| crystal | space group | functional | effective mass of electrons [mₑ] |
|---|---|---|---|
| Na5AlO4 | Pmmn | r2SCAN | 0.43 |